According to r²SCAN, a C interstitial in alpha-quartz SiO$_{2}$ (No. 154) has a Bader charge of the C atom (defect charge +4) of 2.29 e, a Bader charge of the C atom (defect charge +2) of 1.03 e, a Bader charge of the C atom (defect charge 0) of -0.38 e, a Bader charge of the C atom (defect charge -1) of -0.96 e and a Bader charge of the C atom (defect charge -2) of -1.61 e.